Computed values

| crystal | space group | method | result |
|---|---|---|---|
| LiYSe2 | R-3m | PBEsol | static dielectric constant ε0 18.2 |
| VWN2 | Imm2 | PET-OMat-S (machine-learned potential) | heat of formation -0.82 eV/atom |